According to B3LYP-D4/C-PCM with 12 explicit outer waters, [Ge(C3H2O4)(OH)3(H2O)]⁻ dissolved in water (octahedral, singlet, ligand bound by 2 carboxyl O; ligand, in any protonation state: malonate) has a mean bond length from Ge to the ligand's carboxyl O of 1.945 Å, a mean bond length from Ge to hydroxide of 1.851 Å, a mean bond length from Ge to water of 2.067 Å, a number of hydrogen bonds donated to the outer waters of 5 and a number of hydrogen bonds accepted from the outer waters of 7.
According to r2SCAN+rVV10, the reaction CH3* + H* → CH4(g) (recombinative desorption) at an adatom and the nearest rest atom (N-CH3 and Ga-H) on otherwise H-covered GaN(0001)-2×2 with N adatoms (1.05 nm² cell) has a zero-point correction to the reaction energy (to the separated products) of -0.04 eV.
According to r2SCAN on HSE06 geometries, Fe_Hf in ordered Hf0.5Zr0.5O2 [Pc] (polar orthorhombic phase, Hf and Zr in alternate (001) planes, charge -1, spin 5/2, about C1 symmetry, nucleus: O with 1 Fe at 2.01 Å and 2 Zr at 2.02 to 2.15 Å, 2.01 Å from the atom with the most spin) (remark: in a test radical the isotropic part was over 25% off the all-electron value) has an isotropic ¹⁷O hyperfine coupling a of -13.9 MHz and an axial ¹⁷O hyperfine coupling b (A∥ = a + 2b) of -3.32 MHz.
According to r²SCAN, wurtzite AlN with Lu on 8.33% of the cation sites ((0001) film at +3% biaxial strain, one quasi-random Al44Lu4N48 cell) (remark: the same calculation in r2SCAN+rVV10 missed its lab check) has an electromechanical coupling kt² of 18.1 %.
At the r²SCAN level, vacancy-mediated migration of nickel in Ti5Si3 [P63/mcm] (on Ti's site, paired with a vacancy of Ti) (remark: a lower electronic state may exist) shows a magnetic moment of Ni (at the transition state) of 0.04 μB, a relaxation volume (at the transition state) of -5.1 Å³, a shortest Ni-Si distance (at the transition state) of 2.40 Å and a shortest Ni-Ti distance (at the transition state) of 2.54 Å.
At the r2SCAN+rVV10 level, the reaction O-H* + Ru(EtCp)2 → O-Ru(EtCp)* + EtCpH (Ru(EtCp)2 = bis(ethylcyclopentadienyl)ruthenium) on hydroxylated monoclinic ZrO2 (-111) surface with a bridging OH density of 4.5 nm⁻² (1.33 nm² cell) (remark: this method missed its lab check on barriers) shows an activation barrier (from the adsorbed state) of 1.88 eV and a transition-state energy (relative to the separated reactants) of 0.79 eV.
According to r2SCAN+rVV10 on rev-vdW-DF2 geometries, an ordered monolayer of the phosphonic acid C8H19O3P (R-PO(OH)2 → RPO3* + H2, R = octyl) on uncoated TiN(100) substrate (remark: this kind of calculation missed its lab check) has a packing density with the lowest energy per molecule (out of 3.2, 3.74 and 4.48) of 3.20 molecules/nm².
According to r2SCAN on r2SCAN+rVV10 geometries, a Cl atom (bonded to 3 Ru of the surface) of reacted SiCl4 (split into Cl3Si (on Ru) and Cl (on Ru)) on clean Ru(0001) (coverage 0.99 per nm²) (remark: other products may be lower) has a Bader charge of Cl (ground state) of -0.47 e, a Bader charge of Cl (with the core hole, counting its charge) of -0.03 e and an adsorbate's gain of Bader electrons with the core hole (which overstates the charge transfer) of 0.62.
At the r2SCAN on HSE06 geometries level, the Va_La–Va_O complex in hexagonal La2O3 [P-3m1] (charge -2, spin 1/2, on the O site with 4 La at a mean 2.39 Å, about Cs symmetry, nucleus: La with 6 O at 2.31 to 2.83 Å, with the most spin) (remark: the isotropic part lacks core polarization) shows an isotropic ¹³⁹La hyperfine coupling a of 380 MHz and an axial ¹³⁹La hyperfine coupling b (A∥ = a + 2b) of 7.84 MHz.
According to optB88-vdW on rev-vdW-DF2 geometries, an ordered monolayer of the phosphonic acid C6H7O3P (R-PO(OH)2 → RPO3H* + H*, R = phenyl, H* on a surface anion) on bare monoclinic HfO2(001) (3.79 molecules per nm², 2 per cell) (remark: this kind of calculation missed its lab check; such changes were mostly too negative; includes a rearrangement of the surface) has a change in work function on coating (the step in the vacuum level, with no band bending) of -1.78 eV.
According to optB88-vdW on rev-vdW-DF2 geometries, an ordered monolayer of the sulfonic acid C12H26O3S (R-SO3H → RSO3* + ½ H2, R = dodecyl) on clean W(110) (3.54 molecules per nm², 1 per cell) (remark: not checked against measurements; noisy by about 0.05 eV) has a work function of the uncoated surface of 5.06 eV.
According to rev-vdW-DF2, O in place of one Ni atom 1.6 Å below the Ni/Si-terminated NiSi(010) surface (axes b < a < c, O relaxes off the site) has a height of O above the clean surface's top atoms of 0.38 Å, a displacement of O from the lattice site of 2.03 Å, a distance from O to the nearest Si of 1.74 Å, a distance from O to the nearest Ni of 2.15 Å, a Bader charge of O of -1.54 e and a largest displacement of a host atom of 0.29 Å.